First-principles data

Task: estimate the r²SCAN+rVV10 with HSE06 band edges result for a P6₃/mmc Ru(101̄0)/P6₃/mmc BN(0001) Schottky contact (remark: this method failed a lab check: a barrier's change between two metals on one substrate).
Answer: Schottky barrier Φn 2.33 eV and Schottky barrier Φp 3.19 eV

Task: estimate the r²SCAN+rVV10 with HSE06 band edges result for an I4/mmm In(001)/P6₃mc GaN(101̄0) Schottky contact (remark: this method failed a lab check: a barrier's change between two metals on one substrate).
Answer: Schottky barrier Φn 1.30 eV and Schottky barrier Φp 1.90 eV

Q: What does r²SCAN+rVV10 with HSE06 band edges give for I4/mmm ZrH2(101) on R-3c InF3(01-12) (remark: this method failed a lab check: a barrier's change between two metals on one substrate)?
A: The Schottky barrier Φn is -0.127 eV and the Schottky barrier Φp is 6.56 eV.

As measured, Ni on TiO2 (rutile) has a Schottky barrier for electrons of 1.1 eV (film, 298 K, effective barrier, thermally grown oxide on Ti, current-voltage).
Task: estimate the r²SCAN+rVV10 with HSE06 band edges result for Ni(001) on a rutile-structured TiO₂(101) substrate.
Answer: Schottky barrier Φn 0.623 eV

Task: estimate the r²SCAN+rVV10 with HSE06 band edges result for P42/mnm IrO2(100) on Pnma YScO3(100) (remark: this method failed a lab check: a barrier's change between two metals on one substrate).
Answer: Schottky barrier Φn 3.42 eV and Schottky barrier Φp 2.88 eV

Task: estimate the r²SCAN+rVV10 with HSE06 band edges result for a Fm3̄m Pt(110)/P4₂/mnm Bi₂MgO₆(110) Schottky contact (remark: this method failed a lab check: a barrier's change between two metals on one substrate).
Answer: Schottky barrier Φn -0.899 eV and Schottky barrier Φp 1.97 eV

Task: estimate the r²SCAN+rVV10 with HSE06 band edges result for a P6₃/mmc Ti(101̄0)/I4₁/amd ZrSiO₄(110) Schottky contact (remark: this method failed a lab check: a barrier's change between two metals on one substrate).
Answer: Schottky barrier Φn 1.43 eV and Schottky barrier Φp 5.06 eV

Task: estimate the r²SCAN+rVV10 with HSE06 band edges result for a Pm3̄m CuAu₃(110)/F4̄3m AlAs(110) Schottky contact (remark: this method failed a lab check: a barrier's change between two metals on one substrate).
Answer: Schottky barrier Φn 1.07 eV and Schottky barrier Φp 0.907 eV

Task: estimate the r²SCAN+rVV10 with HSE06 band edges result for Os(0001) on an Y₂SiO₅(1̄11) substrate.
Answer: Schottky barrier Φn 3.38 eV

Q: What does r²SCAN with HSE06 band edges give for a Ti₃SiC₂/In₂AsP(110) Schottky junction (remark: this method failed a lab check: a barrier's change between two contacts on one III–V crystal; this method failed a lab check: a barrier's change between two nitrides or other such compounds on Si or Ge)?
A: The Schottky barrier Φn is -0.339 eV and the Schottky barrier Φp is 1.09 eV.

Task: estimate the r²SCAN+rVV10 with HSE06 band edges result for a Cmcm YGe₃(010)/F4̄3m ZnS(110) Schottky contact (remark: this method failed a lab check: a barrier's change between two metals on one substrate).
Answer: Schottky barrier Φn 1.25 eV and Schottky barrier Φp 2.15 eV

Task: estimate the r²SCAN+rVV10 with HSE06 band edges result for a Fm3̄m Cu(110)/R3̄m B₆O(011̄2) Schottky contact (remark: this method failed a lab check: a barrier's change between two metals on one substrate).
Answer: Schottky barrier Φn 1.23 eV and Schottky barrier Φp 1.57 eV

Task: estimate the r²SCAN with hybrid band edges result for PTaO₅ on a 4H-SiC substrate (remark: a learned potential made the glass; this method failed a lab check: barrier for electrons).
Answer: Ec(PTaO₅) - Ec(4H-SiC) 1.47 eV

Q: What does r²SCAN+rVV10 with HSE06 band edges give for an I4/mmm Pt₂Si(101)/P6₃mc InN(101̄0) Schottky contact (remark: this method failed a lab check: a barrier's change between two metals on one substrate)?
A: The Schottky barrier Φn is -0.556 eV and the Schottky barrier Φp is 1.24 eV.

Q: What does r²SCAN+rVV10 with HSE06 band edges give for Fm-3m Ag(100) on Pnma LaLuO3(001), fit 4 (remark: this method failed a lab check: a barrier's change between two metals on one substrate)?
A: The Schottky barrier Φn is 3.61 eV and the Schottky barrier Φp is 2.95 eV.

Q: What does r²SCAN+rVV10 with HSE06 band edges give for a P4/mmm MnIr(110)/Fd3̄m C(110) Schottky contact (remark: this method failed a lab check: a barrier's change between two metals on one substrate)?
A: The Schottky barrier Φn is 4.39 eV and the Schottky barrier Φp is 0.916 eV.